Simulation summary

We ran HSE06 ΔSCF on r2SCAN+rVV10 geometries on an F atom (bonded to Hf; one of 2 alike) of intact adsorbed HfF4 on amorphous Si2N2O with 1.7 NH2, 3.4 OH and 3.4 NH per nm² (coverage 0.85 per nm²) (remark: not checked against measurements; one small patch, and a learned potential made the glass; the surface is metastable, as it has a lower form) and found that its F 1s binding energy minus that of F bonded to Hf in gaseous HfF<sub>4</sub> is -3.15 eV.

We ran optB88-vdW//rev-vdW-DF2 on cyclo[CH(SiI)CHCHCHCH]* dissociating to (Cp)* + SiI* on the nickel/silicon-terminated NiSi(010) surface (axes b < a < c) (remark: not checked against measurements) and found that its reaction energy with each species adsorbed separately is -0.21 eV.

When a C atom (bonded to O and 2 C, and to O of the surface) of intact adsorbed hexafluoroacetylacetone (enol) on bare, unpassivated (100) MgO (at a coverage of 0.71/nm²) is calculated with PBEsol ΔSCF on r2SCAN+rVV10 geometries (remark: its lab check passed, but had no case like this; at best metastable, as a reacted form is lower; a bond of the surface opens), the BE(C 1s) relative to E<sub>vac</sub> of the surface prior to adsorption (single-line experimental calibration) is 293.04 eV.

We ran DD-PBE0 on HSE06 geometries on N on C's site next to Si on C's site in 4H-SiC [P63mc] (4H polytype, charge 0, spin 1/2, on the hexagonal site of C and the quasi-cubic site of C, about Cs symmetry, nucleus: Si with 4 Si at 2.15 to 2.19 Å, part of the defect, 2.17 Å from the atom with the most spin) (remark: this charge is never the stable one) and found that its atomic spin population (Voronoi partitioning) is 0.009 electrons.

We ran B3LYP-D4/C-PCM with no outer waters on the aqueous [MoO<sub>2</sub>(C<sub>2</sub>HO<sub>4</sub>)<sub>2</sub>(C<sub>2</sub>H<sub>2</sub>O<sub>4</sub>)] complex (distorted octahedral, singlet, ligand bound by 4 carboxyl O, protonated at carboxyl O ×4; ligand, in any protonation state: oxalate) and found that its O–H distance for the bond involving the most positive hydrogen atom is 0.981 angstrom, its zero-point energy is 348.3 kJ/mol and its coordination number of Mo is 6.

We ran LAK on r2SCAN geometries on an H atom (of a hydroxyl; nearest O at 1.002 and 1.71 Å; its O has Ga at 1.89 Å (which has 4 O), Zn at 2.03 Å (4 O), Zn at 2.35 Å (3 O)) at interstitial H (charge -1; as a hydroxyl; nearest metals Ga at 2.5 Å, Zn at 2.5 Å, Zn at 2.5 Å, Zn at 2.6 Å and Ga at 2.7 Å) in amorphous gallium-zinc oxide (2:1 Ga:Zn) (remark: such values missed their lab check, which had only other elements; a learned potential made the glass; metals trap two of the electrons; includes a lasting rearrangement of the glass) and found that its ²H quadrupole coupling constant C_Q is 0.187 MHz and its electric field gradient asymmetry parameter is 0.06.

We ran harmonic transition-state theory on r2SCAN+rVV10//rev-vdW-DF2 on ring-opening reaction of cyclo[CCCHCHCHCH]* to adsorbed CCHCHCHCHC over Ir(100) (remark: the same calculation in rev-vdW-DF2 missed its lab check on barriers) and found that its log10 k<sub>f</sub>(200 °C) in s⁻¹ is -3.5, its log10 k<sub>f</sub>(300 °C) in s⁻¹ is -0.6, its log10 k<sub>f</sub>(400 °C) in s⁻¹ is 1.4 and its decadic logarithm of the backward rate coefficient in s⁻¹ at 300 °C is 0.2.

When a surface Al atom (bonded to 9 Al, and to W of the adsorbate; 0.1 Å above the adsorbate-free surface's top heavy atom; one of 3 alike) beside the adsorbed product of the step W(CO)6 → W(CO)5* + CO* on bare Al(111) (coverage 0.91 per nm²) is calculated with r2SCAN ΔSCF on r2SCAN+rVV10 geometries (remark: its lab check passed, but had no case like this; the product may have lower forms), the E<sub>B</sub>(Al 2p3/2) (E<sub>F</sub> = 0, calibrated to one experimental line) is 72.77 eV, the Al 2p3/2 binding energy shift relative to the substrate peak is 0.12 eV, the initial-state Al 2p3/2 chemical shift referenced to the substrate signal is 0.18 eV and the relaxation contribution to the Al 2p3/2 chemical shift with respect to the substrate peak is -0.06 eV.

We ran r2SCAN+rVV10 on the reaction Si-Si + H2S → Si-SH + H-Si of one molecule with one Si-Si bond in amorphous hydrogenated silicon with 10 at.% hydrogen content (simulated as H<sub>12</sub>Si<sub>108</sub>) (one bond picked for low E<sub>TS</sub>, r = 2.35 Å, attacked Si coordination: 4 Si, leaving Si coordination: 4 Si at 99°/104°/119° to the bond) (remark: barely checked against measurements; a learned potential made the glass; some cells of the glass have a lower form; probably about 0.2 eV too low, to judge by coupled cluster on molecules; the highest of 2 saddles) and found that its transition state energy E<sub>TS</sub> (referenced to the free gas and pristine glass) is 0.43 eV.

When an O atom (bonded to 3 In and 1 Ga; 3.67 Å from the defect) at an O vacancy holding one H (charge -1; as H on metal; the missing O was bonded to 3 In and 1 Ga; nearest metals Ga at 1.7 Å, In at 2.0 Å, In at 2.4 Å, In at 2.7 Å and In at 2.9 Å) in amorphous indium-gallium oxide (1:1 In:Ga) is calculated with LAK on r2SCAN geometries (remark: such values missed their lab check; a learned potential made the glass; the structure isn't a minimum in HSE06; it may ionize in a larger cell; metals trap two of the electrons, and in HSE06 such forms are almost never as stable as charge +1), the ¹⁷O quadrupolar coupling constant C_Q is 3.83 MHz.

When gaseous TaCl4(OPh) (name: tetrachloro(phenoxo)tantalum) is calculated with G0W0@ωB97X-D3(BJ)//ωB97X-D3(BJ) (remark: not checked against measurements), the binding energy of occupied level 7, counted from the highest, with levels of like energy grouped is 12.8 eV, the binding energy of occupied level 8, counted from the highest, with levels of like energy grouped is 12.9 eV, the binding energy of occupied level 9, counted from the highest, with levels of like energy grouped is 13.1 eV, the binding energy of occupied level 10, counted from the highest, with levels of like energy grouped is 13.2 eV, the binding energy of occupied level 11, counted from the highest, with levels of like energy grouped is 13.8 eV and the binding energy of occupied level 12, counted from the highest, with levels of like energy grouped is 13.9 eV.

When V_O near the interface of amorphous HfO<sub>2</sub> deposited on monolayer MoS<sub>2</sub> (a-HfO<sub>2</sub> side, 6.1 Å from interface 2, site with 3 Hf nearest neighbors) is calculated with r2SCAN+rVV10 (remark: one site in one model; shallow levels aren't counted; a lower structure may be missing), the energetically favored charge state across the whole bandgap of monolayer (ML) MoS<sub>2</sub> is 2 e.

When Ta(CH3)3Cl2 adsorbed on Si-terminated TaSi2(10-12) precovered with 6.5 CH3 per nm² (1.53 nm² cell) is calculated with optB88-vdW//rev-vdW-DF2 (remark: the same calculation in rev-vdW-DF2 missed its lab check on clean surfaces; the surface itself rearranges; it binds differently on the clean surface), the change in E<sub>ads</sub> with respect to the pristine surface (positive = less strongly bound) is 0.43 eV.

We ran HISS on an arsenic substitutional on gallium in monoclinic Ga<sub>2</sub>O<sub>3</sub> (Ga site with 4 O ligands, mean bond length 1.84 Å, net spin moment 0 μB when the charge is +2 and 1 μB when it is +1) (remark: one charge is never the lowest (negative U); this method missed its lab check) and found that its trap level E<sub>t</sub> − E<sub>v</sub> (+2/+1) is 4.47 eV and its trap depth E<sub>c</sub> − E<sub>t</sub> (+2/+1) is 0.92 eV.

When an O atom (bonded to P, and to Cu of the surface) of intact adsorbed BuPO3H2 on uncovered (111) face of copper (at a coverage of 0.67/nm²) is calculated with r2SCAN on r2SCAN+rVV10 geometries, the initial-state Bader charge of O (no core hole) is -1.47 e, the final-state Bader charge of O, including the core-hole charge is -0.87 e and the gain in QTAIM electron population of the adsorbate due to the core hole (exaggerates the charge transfer) is 0.31.

When the recoil ejection of GeH from the surface of Ge(100)-2×1 fully covered by H-Ge-Ge-H dimers (θ = 25° from the outward normal, φ random over open azimuths, GeH kicked as a whole, 3 Ge-Ge surface bonds, Ge 1.45 Å beneath the highest atom, 1.28 nm² cell, T = 0 K) is calculated with r2SCAN molecular dynamics (remark: not checked against measurements), the estimated outward kinetic energy of the ejected GeH after a recoil of 7.703 eV is 0.44 eV and the estimated outward kinetic energy of the ejected GeH after a recoil of 9.358 eV is 1.95 eV.